With rigid-ion Morse (force field), we obtain for Sc2MnTiO6 (R3) an elastic stiffness constant C44 of 85.21 GPa, a Poisson's ratio (Hill) of 0.285, a longitudinal sound velocity vl (polycrystalline) of 8.362 km/s, a vt (polycrystal) of 4.585 km/s and a θD^el of 675.1 K. With PET-OMat-S (machine-learned potential), we obtain for Na2CdSTe (P3m1) a heat of formation of -0.85 eV per atom. Calculations on CSe2 (Pa-3) (pressure: 0.5 GPa) with HSEsol yield a CBM effective mass of 1.46 mₑ. Calculations on MnFe3Co2Ni2 (Amm2) (pressure: 15 GPa) with optPBE-vdW yield a total magnetic moment per atom of 1.04 μB per atom. With HSE06 hybrid DFT, we obtain for ordered Rb0.5K0.5CO (Cmcm) (uniaxially strained by +3% along [010], zero transverse strain) a calculated band-gap energy of 3.28 eV. With PET-MAD-S 1.6 (machine-learned potential), we obtain for BiNbO4 (I4_1/amd) an elastic stiffness constant C44 of 28.36 GPa, a Poisson's ratio (Hill) of 0.362, a longitudinal sound velocity vl (polycrystalline) of 4.978 km/s, a vt (polycrystal) of 2.317 km/s and a θD^el of 310.7 K. With r²SCAN+D3(BJ), we obtain for TiSn2S2Te2Se2 (C2/m) (-3% (100) biaxial strain) (remark: doubtful) a ΔE vs. the undeformed cell of 8.585 meV per atom. With PET-OMAD-S+D3(BJ) (machine-learned potential), we obtain for Bi7SbTe12 (Pm) (remark: without LO-TO splitting) an ω_max(Γ) of 152 cm-1. With LAK, we obtain for CoRhPt4 (Cmmm) a density of states within about 0.2 eV of the Fermi energy of 0.735 states/eV per atom, a spin polarisation near the Fermi level of -29.93 % and a maximum atom-resolved spin moment of 2.424 μ_B. With EAM (force field), we obtain for Ti3WCoAl5 (P4mm) (remark: doubtful: it relaxed to a cell whose proportions differ from the given one's by over 8%) a Voigt–Reuss–Hill shear modulus of 29.98 GPa, a Young's modulus (Voigt–Reuss–Hill average) of 80.69 GPa, an elastic stiffness constant C11 of 176.5 GPa, an elastic stiffness constant C12 of 53.31 GPa, an elastic stiffness constant C13 of 68.65 GPa and an elastic stiffness constant C33 of 89.15 GPa. Calculations on C16H11ClO (P1) (+1% (001) biaxial strain) with rVV10 (remark: doubtful) yield a CBM effective mass of 6.14 mₑ. With N12, we obtain for ordered Hg0.25Zn0.75S0.75Te0.25 (R3m) (+1.6% (0001) biaxial strain) an average volume per atom of 23.2 A^3/atom.